DFT results

compound & symmetry & system & functional & remark & result \\
\hline
clean Cu(111) & - & reaction NMe3 → C3H8N* + H* (by C-H scission; NMe3 = trimethylamine), in-plane cell area 0.88 nm² & RPBE//r2SCAN+rVV10 & r2SCAN+rVV10 missed its lab check on barriers & reaction barrier from the adsorbed state 0.98 eV; E_TS − E(separated reactants) 1.21 eV \\
chlorine-passivated (2×1) reconstruction of the silicon (001) surface, outside the reaction site & - & reaction SiCl2(g) → SiCl2* (addition to dangling bonds; the Si atom bridges the two sites) at the two atoms of one dimer (bare Si and bare Si), in-plane supercell area 2.36 nm² & HSE06-D3(BJ)//r2SCAN+rVV10 & r2SCAN+rVV10 missed its lab check on barriers; a barrierless path may exist; a lower path may exist; the saddle may be that of another motion & energy barrier measured from the adsorbed state 0.14 eV; saddle-point energy relative to the separated reactants -1.65 eV; reverse activation barrier E_a(rev) 0.99 eV \\
TiSi2 & Fddd & F migration by the interstitial mechanism, at the highest saddle for diffusion in three dimensions, F next to 1 Si and 1 Ti & r2SCAN & - & energy ħω of the lower of the two F modes transverse to the diffusion path (frozen lattice) 47 meV; higher vibrational energy ħω of F perpendicular to the migration path (host atoms fixed) 58 meV \\
substitutional defect (CH3)_Se in an unsupported 2H-WSe2 monolayer & - & - & HSE06 & the same atoms are lower as another defect; such values missed their lab check & E(1+/0) - E_VBM 1.15 eV; E_CBM - E(1+/0) 0.93 eV; defect level ε(+1/0) with respect to the vacuum level -4.33 eV; E(0/1-) - E_VBM 1.86 eV; E_CBM - E(0/1-) 0.22 eV; defect level ε(0/-1) with respect to the vacuum level -3.62 eV \\